Calculated properties

O vacancy occupied by two H in amorphous In-Ga-Zn oxide with In:Ga:Zn = 2:1:2, averaged over sites / DD-PBE0 + transition-state theory with r²SCAN prefactors (remark: a learned potential made the glass; not checked against measurements) / log10(rate/s⁻¹) at T = 100 °C, metal-bound H hopping to another metal by the lowest-barrier path, charge 0 5.3 / log10(rate/s⁻¹) at T = 250 °C, metal-bound H hopping to another metal by the lowest-barrier path, charge 0 7.5 / log10(rate/s⁻¹) at T = 400 °C, metal-bound H hopping to another metal by the lowest-barrier path, charge 0 8.8
TaZn2 in P63/mmc, r2SCAN structure / r²SCAN + SOC / a-axis ρ₀λ figure of merit in the constant-mean-free-path approximation 32.5 ×10⁻¹⁶ Ω m² / ρλ along the c axis at constant λ 22.1 ×10⁻¹⁶ Ω m² / product of bulk resistivity and electron mean free path ρ0λ (constant λ, conductivity averaged over directions) 28.1 ×10⁻¹⁶ Ω m²
NH* adlayer on hexagonal MoSi₂(101̄1) (Si termination), slab area 1.07 × 10⁻¹⁴ cm² per cell / optB88-vdW//rev-vdW-DF2 (remark: not checked against measurements; the surface itself rearranges; at best metastable in rev-vdW-DF2) / average formation energy per adsorbed species at 18.7 per square nanometre, relative to NH₃ and H₂ in the gas phase -0.26 eV
zinc-blende ZnSe in F-43m, interstitial H next to interstitial H, in its lowest form at each charge / HSE (remark: the pair may not be bound; not checked against measurements) / lowest of the three principal elastic dipole components, charge +2, Fermi level pinned to the VBM (positive = lattice dilation) 11.0 eV / middle eigenvalue of the elastic dipole tensor, charge state +2, EF at the valence band maximum (positive for lattice expansion) 12.8 eV / elastic dipole tensor, max. principal value (q = +2, EF at VBM, > 0 for expansion) 15.6 eV
the gas-phase dissociative electron attachment e⁻ + GaCl2(OCH2CF3) → GaCl2 + OCH2CF3⁻ / ωB97M-V//ωB97X-D3(BJ) (remark: not checked against measurements) / 0 K thermochemical limit for the reaction 1.29 eV
molybdenum (Mo), Pd-vacancy complex, most stable configuration on the diffusion path / r²SCAN (remark: the same calculation in PBEsol missed its lab check) / trace of the relaxation volume tensor -6.7 Å3
thermal ALD of RuAl on Al-terminated RuAl(100) from Ru(acac)2(CO)2, then Al(CH3)3, doses: 10 Pa for 2 s then 100 Pa for 10 s, with 5 s purges, acac: acetylacetonate / a mean-field microkinetic model on r²SCAN+rVV10//rev-vdW-DF2 (worse than guessing on published processes) (remark: this model missed its lab check; the model has no sink for the precursor's carbon, so any that stays limits growth; saturation is unsure, as dense layers rebuild the surface; no growth of RuAl, with solid C favoured; that may be false, as this functional puts deposition too far uphill) / net Al deposition per ALD cycle at 200 °C 0.00 atoms/nm² / net Ru deposition per ALD cycle at 200 °C 0.00 atoms/nm²
amorphous InGaZnO4 of low density (4.75 g/cm³), In atom (with a share of the trapped electrons; neighbours O at 2.17 and 2.26 Å; nearest metal Zn at 3.33 Å; 3.12 Å from the defect) at interstitial H (charge -1; as a hydroxyl; nearest metals Ga at 2.5 Å, Zn at 2.7 Å, In at 2.8 Å, In at 3.1 Å and In at 3.1 Å) / HSE06 on r²SCAN geometries (remark: such values missed their lab check, which had only other elements; a learned potential made the glass; metals trap two of the electrons, and in HSE06 such forms are almost never as stable as charge +1; includes a lasting rearrangement of the glass; the sign means little, as η is near 1) / QCC C_Q for In-115 -332 MHz / EFG asymmetry parameter η 0.96
Cd-doped rocksalt ZnO with 41.7% of the cation sites substituted, zero pressure, one Zn₂₈Cd₂₀O₄₈ SQS / GGA-PBEsol (remark: not checked against measurements) / a 4.473 Å
hexafluorobutadiene adsorbed on bare monoclinic ZrO2(-111), molecular adsorption, coverage 0.75 nm⁻² / r²SCAN+rVV10 (remark: not checked against measurements; at best metastable, as a reacted form is lower in r2SCAN+rVV10) / Ead (negative values indicate attraction to the surface) -1.93 eV
alpha-quartz SiO2 in P3221, Ga on Si's site, charge +1, spin 1, about C1 symmetry, nucleus: O with 1 Si at 1.61 Å and 1 Ga at 1.74 Å, 2.86 Å from the atom with the most spin / HSE (remark: HSE06, which gave the structure, may spread the hole too far) / p contribution to the site's PAW-sphere spin magnetisation 0.082 electrons
amorphous TiO2, one H2O molecule, at one cell's bottleneck, centred 1.88 Å from the nearest atom of the undisturbed glass, closest contact H to O 1.32 Å, at the transition state / r²SCAN+rVV10 (remark: a learned potential made the glass; for the intact gas, which may also react with the glass; the gas reacts beyond the saddle; a lower path may be missing) / QTAIM charge of the molecule 0.05 e / maximum intramolecular bond length d_max 1.042 Å / maximum displacement magnitude among the glass matrix atoms 0.39 Å / glass strain energy 1.56 eV